[PBEsol] amorphous SiO2 surface with 4.1 OH groups per nm², band of the C-C stretch of CH bonded to two C (mixed with the bend of CH bonded to two C; the highest in wavenumber of 4 such; 2 modes per cell) at the reacting site after the step O-H* + SiPh(OMe)3 → O-SiPh(OMe)2* + MeOH, 1.5 nm² cell (remark: not checked against measurements; one small patch, and a learned potential made the glass; the product may have lower forms; rough, from few k-points): IR intensity per cell summed over both in-plane directions = 19 km/mol